At the PBEsol level, TiV2Ru (Immm) shows a νH of 0.297, a polycrystalline longitudinal elastic wave velocity vl of 6.740 km/s, a polycrystalline transverse sound velocity of 3.623 km/s and a θD from elastic constants of 504.4 K.
At the r2SCAN level, Sc4Pt4Bi3Sb (No. 215) shows a Voigt–Reuss–Hill shear modulus of 50.21 GPa, an E_Hill of 131.1 GPa, a highest phonon frequency at q = 0 for the cell used in the calculation of 238.4 cm⁻¹, an excess enthalpy over a mechanical mixture of F-43m ScPtSb and F-43m ScPtBi of 1.103 meV per atom, a νH of 0.306 and a polycrystalline longitudinal elastic wave velocity vl of 4.129 km/s.